tetragonal-phase (P4mm) BaTiO3(001) with RuO2-terminated SrRuO3(001) top and bottom contacts shorted together, 17 cation planes thick, ending in BaO, cubic perovskite SrRuO3 strained to fit the film, abrupt single-domain model, with Sr in place of all the outermost cations at its top interface, at the bottom electrode by spin-polarized r²SCAN+rVV10 on geometries relaxed without spin (remark: the same calculation in r2SCAN+rVV10 missed its lab check; sensitive to spin; includes any change in the interface's bonding) → n-type Schottky barrier for P away from the electrode relative to P toward it 0.67 eV
a shorted capacitor of wurtzite GaN (0001) between Si-ended CoSi2(111) electrodes, 8 cation planes thick, fluorite-type CoSi2 strained to fit the film, abrupt single-domain model by r²SCAN+rVV10 (remark: this method missed its lab check; an electrode reconstructed; a band edge is near the Fermi level in r2SCAN+rVV10, so carriers may spill into the film; includes any change in the interface's bonding) → n-type Schottky barrier for P away from the electrode relative to P toward it -0.92 eV, n-type SBH difference between polarization states (away from minus toward the electrode, scaled to large film thickness) -0.89 eV, effective screening length λ_eff -0.029 Å
a shorted capacitor of polar (Pca21) Hf0.5Zr0.5O2 (111) between N-ended WN(0001) electrodes, 6 cation planes thick, ordered alloy, NiAs-type WN strained to fit the film, abrupt single-domain model, polarization counted from cubic fluorite by r²SCAN+rVV10 (remark: this method missed its lab check; an electrode reconstructed; includes any change in the interface's bonding) → n-type Schottky barrier for P away from the electrode relative to P toward it -0.59 eV, n-type SBH difference between polarization states (away from minus toward the electrode, scaled to large film thickness) -0.48 eV, effective screening length λ_eff -0.066 Å
T-phase (P4mm) BaTiO3 (001) layer between two grounded Pt (001) contacts, 13 cation planes thick, ending in TiO2, fcc Pt strained to fit the film, abrupt single-domain model by RPBE on r²SCAN+rVV10 geometries (remark: the same calculation in r2SCAN+rVV10 missed its lab check; carriers spilled into the film in r2SCAN+rVV10, so barriers and fields reflect a pinned band edge, not the interface; includes any change in the interface's bonding) → n-type Schottky barrier for P away from the electrode relative to P toward it 0.48 eV
MFM capacitor at V = 0 (film: Pca21 Hf0.5Zr0.5O2 (001), both electrodes: RuO2 (100) with O termination), 8 cation planes thick, ordered alloy, rutile RuO2 strained to fit the film, abrupt single-domain model, polarization counted from cubic fluorite by r²SCAN+rVV10 (remark: this method missed its lab check; sensitive to spin; includes any change in the interface's bonding) → n-type Schottky barrier for P away from the electrode relative to P toward it 1.61 eV, n-type SBH difference between polarization states (away from minus toward the electrode, scaled to large film thickness) 2.89 eV, effective screening length λ_eff 0.233 Å
a shorted capacitor of wurtzite Al0.67Sc0.33N (0001) between RuO2-ended SrRuO3(001) electrodes, 8 cation planes thick, ordered alloy with zigzag chains of the rarer cation, cubic perovskite SrRuO3 strained to fit the film, single domain by r²SCAN+rVV10 (remark: this method missed its lab check; the electrode is strained by up to 6.2%; an electrode reconstructed; an interface reacted; a band edge is near the Fermi level in r2SCAN+rVV10, so carriers may spill into the film; includes any change in the interface's bonding) → n-type Schottky barrier for P away from the electrode relative to P toward it 1.34 eV, n-type SBH difference between polarization states (away from minus toward the electrode, scaled to large film thickness) 1.56 eV, effective screening length λ_eff 0.065 Å
shorted thin-film capacitor of wurtzite-structured GaN(0001) with N-terminated NbN(111) as top and bottom electrodes, 8 cation planes thick, rock-salt NbN strained to fit the film, abrupt single-domain model by PBEsol on r²SCAN+rVV10 geometries (remark: the same calculation in r2SCAN+rVV10 missed its lab check; includes any change in the interface's bonding) → n-type Schottky barrier for P away from the electrode relative to P toward it 0.35 eV
a shorted capacitor of tetragonal (P4mm) KNbO3 (001) between Co-ended CoAl(001) electrodes, 17 cation planes thick, ending in NbO2, CsCl-type CoAl strained to fit the film, abrupt single-domain model by r²SCAN+rVV10 (remark: this method missed its lab check; sensitive to the k-mesh; carriers spilled into the film in r2SCAN+rVV10, so barriers and fields reflect a pinned band edge, not the interface; includes any change in the interface's bonding) → n-type Schottky barrier for P away from the electrode relative to P toward it 0.83 eV, n-type SBH difference between polarization states (away from minus toward the electrode, scaled to large film thickness) 1.35 eV, effective screening length λ_eff 0.159 Å